Computed values

LAK with a full core hole on r2SCAN geometries run on amorphous In-Ga-Zn-O (In:Ga:Zn = 3:1:2), O atom (of a hydroxyl; neighbours Zn at 1.94 Å (which has 4 O), In at 2.13 Å (6 O), In at 2.31 Å (5 O); H at 1.046 Å; 1.05 Å from the defect) at interstitial H (charge +1; as a hydroxyl; nearest metals Zn at 2.3 Å, Zn at 2.4 Å, In at 2.6 Å, In at 2.6 Å and In at 2.8 Å) (remark: such values missed their lab check; a learned potential made the glass) finished: O K-edge NEXAFS onset shift referenced to the same atom without the defect = 2.11 eV, O K-edge absorption centroid shift relative to the same atom without the defect = 1.21 eV
rev-vdW-DF2 run on the reaction Ru(EtCp)(dmpd)* → Ru(CH3C(CH)CHC(CH2)CH3)(EtCp)* + H* on Ru(0001), dmpd: 2,4-dimethylpentadienyl finished: dTS(C-H), breaking bond = 1.45 angstrom, rigid-slab imaginary frequency at the first-order saddle point, given as a positive number = 548 cm-1, transition-state net Bader charge of the adsorbate = -0.23 e, ZPE difference between transition state and initial state = -0.24 eV
scalar-relativistic ωB97M-V run on isolated neutral Cr–Ni atom pair, collision: head-on, energy: CM frame, electronic state: lowest found (remark: not checked against measurements) finished: distance of closest approach r0 at E = 1 eV = 1.750 angstrom, distance of closest approach r0 at E = 3 eV = 1.584 angstrom, distance of closest approach r0 at E = 10 eV = 1.363 angstrom, distance of closest approach r0 at E = 30 eV = 1.148 angstrom, distance of closest approach r0 at E = 100 eV = 0.916 angstrom, distance of closest approach r0 at E = 300 eV = 0.708 angstrom
harmonic transition-state theory on optB88-vdW//rev-vdW-DF2 run on AlH(CH3)2* dissociation to Al(CH3)2* + H* on the (110) face of the γ phase of TiAl, Al-terminated (remark: the same calculation in rev-vdW-DF2 missed its lab check on barriers; further bonds break past the saddle) finished: log10(k1/s⁻¹), forward step, T = 200 °C = 12.9, log10(k1/s⁻¹), forward step, T = 300 °C = 12.9, log10(k1/s⁻¹), forward step, T = 400 °C = 13.0, log10 of the reverse reaction rate per site in s⁻¹ at unit coverages and 300 °C = 10.1, log10 of the reaction probability per gas-surface collision at 300 °C = 0.0
r2SCAN-D4/SMD//B3LYP-D4 with no outer waters run on aqueous conversion of [La(C4H4O6)(H2O)7]⁺ (capped square antiprismatic, singlet, ligand bound by 2 carboxyl O, protonated at alcohol O ×2) to [La(C4H4O6)(H2O)6]⁺ (dodecahedral, singlet, ligand bound by 2 carboxyl O, protonated at alcohol O ×2), balanced by liquid water; ligand, in any protonation state: L-tartrate (remark: not checked against measurements) finished: standard-state Gibbs free energy change (25 °C) = -2.8 kJ/mol
ωB97M-V/SMD//B3LYP-D4 run on first transition state in the aqueous cleavage of the Si-H bond of SiH(SiH3)2-H (a cluster model of silicon) by water (helped by NH3), 3 further explicit waters, etchant at 1 mol/L, associative path; at this point: Si-O forms and H transfer finished: Si-H Wiberg bond order (bond to the leaving group) = 0.92, charge of the central Si in Knizia's intrinsic atomic orbital scheme = 0.33 e, net atomic charge of the leaving H from IAO population analysis = -0.15 e, Wiberg bond order (WBO) of the forming silicon–oxygen bond = 0.24
harmonic transition-state theory on r2SCAN+rVV10//rev-vdW-DF2 run on the reaction SiI3* → SiI2* + I* on Si-terminated NbSi2(10-12) (remark: the same calculation in rev-vdW-DF2 missed its lab check on barriers; the surface itself rearranges) finished: log10 of the reverse reaction rate per site in s⁻¹ at unit coverages and 300 °C = 4.0
hybrid DFT (HSE06) run on β-Si3N4, point defect v_N, charge +2, spin 1/2, on the N site with 3 Si at a mean 1.73 Å, about Cs symmetry, nucleus: Si with 3 N at 1.68 Å, 3.5 Å from the atom with the most spin (remark: this charge is never the stable one; the isotropic part lacks core polarization) finished: ²⁹Si isotropic hyperfine coupling constant = -76.8 MHz, ²⁹Si dipolar hyperfine coupling T (A∥ = a_iso + 2T) = -12.4 MHz
DFT (r2SCAN) run on non-crystalline Ga-Zn oxide of metal composition Ga:Zn = 1:2, Zn atom (bonded to 4 O; 3.27 Å from the defect) at interstitial H (charge +1; as a hydroxyl; nearest metals Zn at 2.5 Å, Zn at 2.7 Å, Zn at 2.8 Å, Ga at 2.8 Å and Ga at 3.1 Å) (remark: such values missed their lab check; a learned potential made the glass; includes a lasting rearrangement of the glass) finished: ⁶⁷Zn NMR quadrupolar coupling parameter C_Q = 23.1 MHz, EFG asymmetry parameter η = 0.38
harmonic transition-state theory on RPBE//rev-vdW-DF2 run on NCCN* → 2 CN* on Ir(111) finished: log10(k1/s⁻¹), forward step, T = 200 °C = 2.3, log10(k1/s⁻¹), forward step, T = 300 °C = 4.1, log10(k1/s⁻¹), forward step, T = 400 °C = 5.4, log10 of the reverse reaction rate per site in s⁻¹ at unit coverages and 300 °C = 0.2
transition-state theory on rev-vdW-DF2//r2SCAN+rVV10 run on otherwise H-covered Si(001)-2×1, reaction SiH3CH3(g) → SiH3* + CH3* (dissociative adsorption) at the two atoms of one dimer (bare Ge and bare Ge), 2.36 nm² cell (remark: r2SCAN+rVV10 missed its lab check on barriers) finished: log10 of the gas-surface reaction rate in s⁻¹ per free site at a reactant gas pressure of 1 Torr and 400 °C = -6.3, log10 of the gas-surface reaction rate in s⁻¹ per free site at a reactant gas pressure of 1 Torr and 600 °C = -4.4, log10 of the gas-surface reaction rate in s⁻¹ per free site at a reactant gas pressure of 1 Torr and 800 °C = -3.1, log10 of the gas-surface reaction rate in s⁻¹ per free site at a reactant gas pressure of 1 Torr and 1000 °C = -2.2, log10(k/s⁻¹) from the adsorbed state at 400 °C = 1.4, log10(k/s⁻¹) from the adsorbed state at 600 °C = 3.9
DFT-PBEsol run on α-cristobalite SiO2(101) with 4.9 single silanols per nm², band of the O-H stretch of weakly hydrogen-bonded OH bonded to Si (the lower in wavenumber of 2 such; one mode per cell) at the reacting site after the step O-H* + HfBr4 → O-HfBr3* + HBr, 1.6 nm² cell (remark: the product may have lower forms) finished: average interatomic distance in the bonds that stretch = 0.986 angstrom
r2SCAN + harmonic transition-state theory run on Si dangling bond backed by two C and one N near the nitrided SiO2/4H-SiC(11-20) interface, 0.6 Å into the 4H-SiC from interface 1, total charge 0, reaction: Si• + H2 → Si-H + H (remark: one path at one site in one model; a doubtful saddle; no saddle lies above both ends; only H's modes are counted; no tunnelling; the same calculation in HSE06 missed its lab check) finished: hydrogen-to-deuterium isotope effect on the forward reaction rate at 125 °C = 2.8, hydrogen-to-deuterium isotope effect on the forward reaction rate at 400 °C = 1.9
r2SCAN+rVV10 run on OH-terminated amorphous HfO2 (6.7 OH nm⁻²), butyltrihydroxysilane adsorbed, lateral cell area: 1.19 nm² (remark: one patch of a glass that a learned potential made) finished: shortest O–Hf distance between the molecule and the surface (O in the molecule, Hf in the surface) = 2.37 angstrom, shortest H–O distance between the molecule and the surface (H in the molecule, O in the surface) = 1.63 angstrom, shortest O–H distance between the molecule and the surface (O in the molecule, H in the surface) = 2.23 angstrom, Δd_max(O–H)/d0 upon adsorption = 4 %, net QTAIM (Bader) charge of the adsorbed species = -0.03 e
HSE06 + Boltzmann transport with a constant mean free path run on Sn7Ru3 (Im-3m, no. 229), cell and coordinates from the r²SCAN meta-GGA (remark: not checked against measurements) finished: transverse orbital magnetoresistance Δρ/ρ at Bλ = 100 T nm (averaged over three axes) = 4.7 %, transverse orbital magnetoresistance Δρ/ρ at Bλ = 1000 T nm (averaged over three axes) = 110 %, orbital LMR at B × MFP = 100 T nm (mean of three axes) = 3.0 %, orbital LMR at B × MFP = 1000 T nm (mean of three axes) = 37 %
r2SCAN+rVV10 run on Ta(OMe)5 adsorbed on hydroxylated α-Al2O3(0001), with 15.3 bridging OH per nm², molecular adsorbate, areal density 0.73 nm⁻² finished: closest bonding distance of adsorbate Ta to surface O = 2.18 angstrom, O-H(surf)···O hydrogen bond length (shortest, H···O) = 1.78 angstrom, largest-magnitude change in Ta-O bond length on adsorption (signed) = 0.094 angstrom, largest-magnitude change in C-O bond length on adsorption (signed) = 0.015 angstrom
transition-state theory on rev-vdW-DF2//r2SCAN+rVV10 run on (2×1) Si(100) with one fluorine atom chemisorbed on each atom of the surface dimers, etch step (*Si)2(*SiF)SiF + HF(g) → (*Si)(*SiF)SiF2 + *SiH (HF breaking the Si-Si back bond; doped with As; As in place of a subsurface Si, two bonds from the site), periodic slab with a lateral area of 1.18 nm² (remark: r2SCAN+rVV10 missed its lab check on barriers; a state is metallic, and so sensitive to the k-mesh; for very heavy doping, and the dopant's effect is uncertain by about 0.1 eV) finished: log₁₀[r(1 Torr, 25 °C)/s⁻¹] for reaction from the gas phase (r per free site) = -15.5, log₁₀[r(1 Torr, 250 °C)/s⁻¹] for reaction from the gas phase (r per free site) = -7.5, log₁₀[r(1 Torr, 600 °C)/s⁻¹] for reaction from the gas phase (r per free site) = -3.1, log10(k/s⁻¹) for barrier crossing from the adsorbed state at 25 °C = -11.9, log10(k/s⁻¹) for barrier crossing from the adsorbed state at 250 °C = -1.5, log10(k/s⁻¹) for barrier crossing from the adsorbed state at 600 °C = 4.0
DFT (r2SCAN) run on am-InGaZnO4, O atom (bonded to 2 In, 1 Ga and 1 Zn at 1.85 to 2.43 Å), defect-free quenched configuration #6 (remark: such values missed their lab check; a learned potential made the glass) finished: C_Q (e²qQ/h) of ¹⁷O = 2.77 MHz, EFG asymmetry parameter η = 0.29
scalar-relativistic LDA run on an isolated pair of neutral Ca and Mn atoms, lowest electronic state found, relative to the separate atoms (remark: not checked against measurements) finished: interaction energy at a separation of 0.2 Å = 9459.1 eV, interaction energy at a separation of 0.25 Å = 5899.4 eV, interaction energy at a separation of 0.3 Å = 3823.6 eV, interaction energy at a separation of 0.35 Å = 2558.2 eV, interaction energy at a separation of 0.4 Å = 1776.9 eV, interaction energy at a separation of 0.45 Å = 1281.9 eV
binary-encounter-Bethe (BEB) theory on Hartree-Fock orbitals with an ωB97M-V threshold run on gaseous BiCl2, name: bismuth dichloride (remark: not checked against measurements) finished: Maxwell-averaged electron ionisation rate coefficient ⟨σv⟩ at Te = 2 eV = 4e-16 m³/s, Maxwell-averaged electron ionisation rate coefficient ⟨σv⟩ at Te = 3 eV = 3e-15 m³/s, Maxwell-averaged electron ionisation rate coefficient ⟨σv⟩ at Te = 5 eV = 1.8e-14 m³/s, Maxwell-averaged electron ionisation rate coefficient ⟨σv⟩ at Te = 10 eV = 8.6e-14 m³/s
optB88-vdW//rev-vdW-DF2 run on Mo(PhEt)2 adsorbed on Mo(110), PhEt: ethylbenzene (remark: the same calculation in rev-vdW-DF2 missed its lab check on binding energies) finished: adsorption free energy in the harmonic approximation at 200 °C and 10 Pa = -0.77 eV, adsorption free energy in the harmonic approximation at 300 °C and 10 Pa = -0.47 eV, adsorption free energy in the harmonic approximation at 400 °C and 10 Pa = -0.18 eV
DFT-PBEsol run on AlPt2 (Pmma, no. 51), r2SCAN-relaxed structure, b < c < a finished: G/A (ballistic) across (111) = 0.148 ×10¹⁵ S/m²
HSE06 on r2SCAN geometries run on non-crystalline In-Zn oxide of metal composition In:Zn = 1:5, Zn atom (bonded to 4 O; 2.57 Å from the defect) at interstitial H (charge +1; as a hydroxyl; nearest metals Zn at 2.5 Å, Zn at 2.5 Å, Zn at 2.5 Å, Zn at 2.6 Å and Zn at 2.7 Å) (remark: such values missed their lab check; a learned potential made the glass) finished: ⁶⁷Zn NMR quadrupolar coupling parameter C_Q = 17.6 MHz
transition-state theory on HSE06-D3(BJ)//r2SCAN+rVV10 run on clean Si0.5Ge0.5(001)-(2×1) strained to Si (−2.0%), reaction Al (adatom) + Si (top layer) → Al (top layer) + Si (adatom) (an adatom's exchange into the top layer), 2.36 nm² slab cell (remark: not checked against measurements; one random arrangement of the alloy) finished: common logarithm of the reaction rate constant over the barrier (s⁻¹) at T = 400 °C = 3.6, common logarithm of the reaction rate constant over the barrier (s⁻¹) at T = 600 °C = 5.8, common logarithm of the reaction rate constant over the barrier (s⁻¹) at T = 800 °C = 7.2, common logarithm of the reaction rate constant over the barrier (s⁻¹) at T = 1000 °C = 8.2
r2SCAN+rVV10 run on Ga,Nb-codoped polar orthorhombic HfO2 (Pca2₁) with 12.5% Ga and 12.5% Nb on the cation sites, stress-free, single Hf24Ga4Nb4O64 special quasirandom structure, collective polarization reversal through the Pbcm intermediate with oxygen crossing the cation planes finished: transition-state cell volume normalized per cation site = 31.65 Å³, calculated Eg (at the transition state) = 3.41 eV
DFT (r2SCAN) run on anatase TiO2, point defect v_Ti, charge -4, atom: O with 2 Ti at 1.79 to 1.80 Å, 2.3 Å from the defect finished: ground-state q_Bader(O) = -1.05 e, change in O Bader charge relative to the perfect crystal = 0.11 e
a mean-field microkinetic model on r2SCAN+rVV10//rev-vdW-DF2 (worse than guessing on published processes) run on thermal ALD of CuAl2 on Al-terminated θ-CuAl2(001) from Cu(hfac)2, then AlH(CH3)2, doses: 10 Pa for 2 s then 100 Pa for 10 s, with 5 s purges, hfac: hexafluoroacetylacetonate (remark: this model missed its lab check; the precursor already loosens a ligand as it lands; the model has no sink for the precursor's carbon, so any that stays limits growth; saturation is unsure, as dense layers rebuild the surface; the cycles deposit an excess of the co-reactant's metal, off the film's composition, with solid Al2O3 favoured; the co-reactant alone keeps depositing its own metal) finished: net GPC (Al, 300 °C) = 75000 atoms/nm², net GPC (Cu, 300 °C) = 0.98 atoms/nm², net GPC (Al, 400 °C) = 2.1e+06 atoms/nm², net GPC (Cu, 400 °C) = 1.0 atoms/nm²
ωB97M-V//ωB97X-D3(BJ) run on the gas-phase dissociative electron attachment e⁻ + AlH2(tBu) → AlH(tBu) + H⁻ (remark: not checked against measurements) finished: thermochemical reaction threshold ΔE(0 K) = 2.85 eV
DFT (r2SCAN) run on V (Im-3m, no. 229), point defect O_i, ground-state configuration, O adjacent to 6 V (remark: run without spin, though r2SCAN would give the crystal moments) finished: O Bader charge = -1.38 e, O Bader volume = 8.3 Å³
RPBE on rescaled PBEsol geometries run on Pt (Fm-3m, no. 225), atomic oxygen adsorbed on the (111) surface, unreconstructed vicinal (332) surface, close-packed B-type steps (triangular microfacet), terrace width 12.8 Å, one O atom per 8.3 Å of step length (remark: not checked against measurements) finished: energetic preference for the best step site over the best terrace site (positive for accumulation at steps) = 0.25 eV, shift in step-edge energy per unit length for terrace-to-step transfer of oxygen = -30 meV/Å, dilute-limit Boltzmann estimate of log10(best step site occupancy/best terrace site occupancy) at 25 °C = 4.3, dilute-limit Boltzmann estimate of log10(best step site occupancy/best terrace site occupancy) at 200 °C = 2.7, dilute-limit Boltzmann estimate of log10(best step site occupancy/best terrace site occupancy) at 400 °C = 1.9
r2SCAN + spin-orbit coupling + Boltzmann transport with a constant mean free path run on YNiSi (Pnma), r2SCAN structure, axes b < a < c (remark: not checked against measurements) finished: transverse orbital magnetoresistance Δρ/ρ at Bλ = 100 T nm (averaged over three axes) = 3.1 %, transverse orbital magnetoresistance Δρ/ρ at Bλ = 1000 T nm (averaged over three axes) = 70 %, orbital LMR at B × MFP = 100 T nm (mean of three axes) = 1.2 %, orbital LMR at B × MFP = 1000 T nm (mean of three axes) = 19 %
ωB97X-D3(BJ) run on gaseous AlMe3(py)⁺, doublet, cation of: trimethyl(pyridine)aluminium finished: largest angle subtended at Al by C and N = 110 degrees